DFT results

HfO2 (space group Pca21), interstitial Co, with the pure elements as reservoirs
functional: rev-vdW-DF2 with HSE06 band edges
remark: a lower state may be missing; not checked against measurements
formation energy with Fermi level in mid gap: 3.68 eV
most stable charge with Fermi level in mid gap: 1 e

ScAl7N8 (space group Cm), P on Sc's site, an ordered alloy, with the pure elements as reservoirs
functional: rev-vdW-DF2 with HSE06 band edges
remark: not checked against measurements
formation energy with Fermi level in mid gap: 2.37 eV
most stable charge with Fermi level in mid gap: 2 e

CuAu-ordered Ga0.5Al0.5As (space group #115), Si_i, chemically ordered alloy, elemental reservoirs (Δμi = 0 for all species)
functional: r2SCAN with HSE06 band edges
remark: a lower state may be missing; not checked against measurements
formation energy with Fermi level in mid gap: 4.05 eV
most stable charge with Fermi level in mid gap: 0.00 e

γ-InSe (space group R3m), interstitial Ru, with the pure elements as reservoirs
functional: rev-vdW-DF2 with HSE06 band edges
remark: a lower state may be missing; not checked against measurements
formation energy with Fermi level in mid gap: 1.99 eV
most stable charge with Fermi level in mid gap: 0.00 e

zincblende GaP, Co_i, Δμi = 0 for all elements, relative to the elemental phases
functional: r2SCAN with HSE06 band edges
remark: a lower state may be missing; not checked against measurements
formation energy with Fermi level in mid gap: 2.13 eV
most stable charge with Fermi level in mid gap: 1 e

alpha-Al2O3 (space group #167), Sr_Al, Δμi = 0 for all elements, relative to the elemental phases
functional: r2SCAN with HSE06 band edges
remark: not converged with the cell's size; not checked against measurements
formation energy with Fermi level in mid gap: 4.67 eV
most stable charge with Fermi level in mid gap: -1 e

rutile (TiO2), Na_i, Δμi = 0 for all elements, relative to the elemental phases
functional: rev-vdW-DF2 with HSE06 band edges
remark: a lower state may be missing; not checked against measurements
formation energy with Fermi level in mid gap: -0.05 eV
most stable charge with Fermi level in mid gap: 1 e

Zn2SnO4 (space group #91), Hf_Sn, Δμi = 0 for all elements, relative to the elemental phases
functional: r2SCAN with HSE06 band edges
remark: not checked against measurements
formation energy with Fermi level in mid gap: -5.20 eV
most stable charge with Fermi level in mid gap: 0.00 e

hexagonal La2O3 (space group P-3m1), interstitial W, with the pure elements as reservoirs
functional: r2SCAN with HSE06 band edges
remark: a lower state may be missing; an unsure finite-size correction; not checked against measurements
formation energy with Fermi level in mid gap: 3.59 eV
most stable charge with Fermi level in mid gap: 4 e

wurtzite CdS (space group #186), Ta_Cd, Δμi = 0 for all elements, relative to the elemental phases
functional: rev-vdW-DF2 with HSE06 band edges
remark: not checked against measurements
formation energy with Fermi level in mid gap: 0.75 eV
most stable charge with Fermi level in mid gap: 2 e

zincblende InSb (space group #216), Sn_In, Δμi = 0 for all elements, relative to the elemental phases
functional: HSE06
remark: an unsure finite-size correction; not checked against measurements
formation energy with Fermi level in mid gap: 0.38 eV
most stable charge with Fermi level in mid gap: 1 e
formation energy with Fermi level at valence band top (charge +1): 0.20 eV

zincblende InAs, Mn_i, Δμi = 0 for all elements, relative to the elemental phases
functional: rev-vdW-DF2 with HSE06 band edges
remark: a lower state may be missing; not checked against measurements
formation energy with Fermi level in mid gap: 0.69 eV
most stable charge with Fermi level in mid gap: 2 e